Calculated properties

| compound | space group | system | theory | remark | result |
|---|---|---|---|---|---|
| monatomic hydrogen adsorbed on the Si-terminated (112) facet of tetragonal-phase MoSi$_2$ after adsorption of 12.1 oxygen atoms per square nanometer | - | 1.24 nm² of surface per periodic cell | RPBE//rev-vdW-DF2 | the same calculation in rev-vdW-DF2 missed its lab check on clean surfaces; the surface itself rearranges; the layer has a lower arrangement that the search missed; may include a further rebuilding of the surface | energy of formation from H$_2$(g) -0.30 eV; ΔE$_{ads}$ relative to the clean surface (positive = weaker adsorption) 0.18 eV |
| F interstitial in amorphous In-Ga-Zn-O (In:Ga:Zn = 4:2:3) | - | site occupied as fluoride at defect charge -1, F bound 2.04 Å from Zn and 2.13 Å from In, electron chemical potential at the CBM, ½F$_2$ reference state | DD-PBE0 | a learned potential made the glass; not checked against measurements; one site in one model | formation energy in charge state -1 -3.33 eV |
| interstitial C near the interface of SiO2 on the polar faces of 4H-SiC | - | 3.3 Å into the amorphous SiO2 from interface 1, the Si face, (0001), of 4H-SiC against SiO2, bonded to 1 O + 1 Si at charge +2, bonded to 1 O + 2 Si at charge -2, Fermi level at the VBM of 4H-SiC, against graphite | r²SCAN | one site in one model; a lower electronic state wasn't relaxed; includes a wider rearrangement of the stack; not checked against measurements | defect formation energy in charge state -2 10.21 eV |
| substitutional Cl at the O site in a-InGaZnO with In:Ga:Zn = 3:1:1 | - | O position with first-shell Ga at 1.85, 1.95 Å and In at 2.16 Å in the undefected host, E$_F$ at the CB minimum, (1/2)Cl$_2$ and (1/2)O$_2$ as energy references | HSE06 | a learned potential made the glass; not checked against measurements; one site in one model | formation energy in charge state +1 0.72 eV; formation energy in charge state -1 3.92 eV |
| substitutional N at the O site in a-InGaZnO with In:Ga:Zn = 10:1:1 | - | O site, original bond lengths 1.86 Å (Ga) and 2.18, 2.24, 2.28 Å (In), Fermi energy at the CBM, relative to ½N$_2$ and ½O$_2$ | HSE06 | a learned potential made the glass; not checked against measurements, and a related check on crystals missed; a single hole may be bound too weakly; one site in one model | formation energy in charge state 0 4.96 eV |
| Cl interstitial in amorphous In-Ga-Zn-O (In:Ga:Zn = 5:1:3) | - | at a site where it rests at charge -1 as a chloride ion, with Cl bonded to Zn at 2.49 Å, Zn at 2.72 Å, In at 2.74 Å, Fermi level at the conduction band minimum, against ½Cl2 | HSE06 | a learned potential made the glass; not checked against measurements; one site in one model | formation energy in charge state -1 -0.14 eV |
| Cl_O in a-InGaZnO$_4$ (cooling rate 270 K/ps) | - | host O site with Ga/Zn/Zn/In neighbours originally at 1.87/2.03/2.05/2.26 Å, E$_F$ at CB minimum, w.r.t. ½Cl$_2$ and ½O$_2$ | r²SCAN | a learned potential made the glass; not checked against measurements; one site in one model; in a larger cell the conduction band may take its electrons; includes a lasting rearrangement of the glass | formation energy in charge state -1 2.27 eV |
| SiH$_2$CH$_2$CHCH$_2$ adsorbate on the Co/Si-terminated CoSi(100) facet | - | - | RPBE//rev-vdW-DF2 | the same calculation in rev-vdW-DF2 missed its lab check | formation energy referenced to gas-phase CH$_4$, SiH$_4$ and H$_2$ 2.10 eV |
| SiH$_2$ on Co(0001) | - | - | rev-vdW-DF2 | this method missed its lab check | formation energy (reference species: SiH$_4$(g), H$_2$(g)) -1.33 eV |
| CH$_3$C(O)CHCCH adsorbed on the ScSi (010) face terminated by scandium and silicon (c axis shortest, b axis longest) | - | - | RPBE//rev-vdW-DF2 | the same calculation in rev-vdW-DF2 missed its lab check; the program warned about an electronic state | formation energy referenced to gas-phase CH$_4$, H$_2$O and H$_2$ 5.69 eV |
| Mo((CH3)3CN) adsorbed on Mo/N-terminated β-Mo2N(001) | - | - | rev-vdW-DF2 | this method missed its lab check; the program warned about an electronic state | formation energy ΔE$_f$ with respect to solid molybdenum and gaseous CH$_4$, NH$_3$ and H$_2$ 3.07 eV |
| Rh(acac)2 adsorbed on Al/Rh-terminated RhAl(110) | - | acac: acetylacetonate | r²SCAN+rVV10//rev-vdW-DF2 | the same calculation in rev-vdW-DF2 missed its lab check | formation energy ΔE$_f$ with respect to solid rhodium and gaseous CH$_4$, H$_2$O and H$_2$ 10.04 eV |
| Ti(CH3)(NH2)Cp2 adsorbed on N/Ti-terminated TiN(100) | - | - | optB88-vdW//rev-vdW-DF2 | the same calculation in rev-vdW-DF2 missed its lab check | formation energy ΔE$_f$ with respect to solid titanium and gaseous CH$_4$, NH$_3$ and H$_2$ 8.78 eV |
| NiAl | Pm-3m | neutral Al vacancy | RPBE on r²SCAN geometries | not checked against measurements; the vacancy reconstructs | E$_f$ (bulk Al reference) 2.08 eV |
| NH$_2$ adsorbed on the Si-terminated C54 TiSi$_2$(111) surface | - | - | r²SCAN+rVV10//rev-vdW-DF2 | the same calculation in rev-vdW-DF2 missed its lab check | formation energy (reference species: NH$_3$(g), H$_2$(g)) -0.83 eV |
| peroxide O-O dimer (self-trapped holes, defect charge +2) in amorphous Ga-Zn-O (5:1 Ga:Zn) | - | on atoms within a few Å of an O site at the top of the valence band, originally bonded to Zn at 1.89 Å, Ga at 1.90 Å, Zn at 1.95 Å, Fermi level at the conduction band minimum, against the perfect film | DD-PBE0 | a learned potential made the glass; not checked against measurements, and a related check on crystals missed; one site in one model | formation energy in charge state +2 6.15 eV |